First-principles data

formula & space group & system & method & remark & result & measured \\
\hline
monoclinic osmium iron nickel boride (OsFe₂NiB₄) & #6 & - & PET-OMat-S (machine-learned potential) & - & formation enthalpy -0.2 eV per atom & - \\
monoclinic tantalum tungsten silicide (TaWSi₄) & #12 & (100)-oriented surface, 4.0 Å thick film & PBE & - & electron work function 4.4 eV & - \\
CuPt-type GaInP₂ & - & C(P) (next to 3 Ga and 1 In), biaxially strained by +1.5% in the (0001) plane ({111} in cubic notation), substituted fraction 1/14 & PBEsol & doubtful: it includes the strain energy of another functional's geometry & substitution energy E_sub 3.7 eV & - \\
(112̄0) rhombohedral SnSiGe₂ surface & #160 & hydrogen-terminated film, 8.2 Å thick & WC & - & E_vac − E_VBM 4.5 eV & - \\
(010) orthorhombic Ti₅CN₄ surface & #71 & 8.5 Å thick film & r2SCAN & - & calculated bandgap energy 0.0 eV & - \\
(110) zinc-blende MgSe surface & - & 8.4 Å thick film & rSCAN & - & E_vac − E_VBM 6.6 eV & - \\
Sn3N4 & P31c & neutral Sn vacancy (site 1 of 2), 28-atom cell & HSE06 & - & calculated largest spacing between adjacent energy levels near the Fermi level 0.625 eV; calculated E_gap (HOMO-LUMO) 0.428 eV; cell spin magnetic moment 4 μ_B; maximum atom-resolved spin moment 0.995 μ_B & undoped Sn3N4 (γ, spinel, Fd-3m): band gap 1.55 eV \\
tetragonal lanthanum cobalt boride (LaCo₂B₂) & #139 & (100)-oriented surface, 7.1 Å thick film & PBEsol & - & mean nearest-neighbour (NN) spacing 2.111 Å; height difference between the highest and lowest nuclei in the film 5.483 Å; shortest interatomic distance d_min 1.904 Å & - \\
(100) orthorhombic BiSrO₂Cl surface & #63 & 11.4 Å thick film & PBE0 & - & E_vac − E_VBM 7.2 eV & - \\
orthorhombic iridium platinum silicide (IrPtSi₂) & #26 & (010)-oriented surface, 18.2 Å thick film & PBE & - & electron work function 4.7 eV & - \\
orthorhombic indium antimonide (InSb) & #63 & - & r²SCAN+SOC & - & density of electronic states g(E) within roughly 0.4 eV on either side of the Fermi level 0.368 states/eV per atom & - \\
(110) tetragonal intermetallic NiCu₅ surface & #123 & 5.3 Å thick film & rSCAN & doubtful: it includes the strain energy of another functional's geometry & surface energy 1.9 J/m² & - \\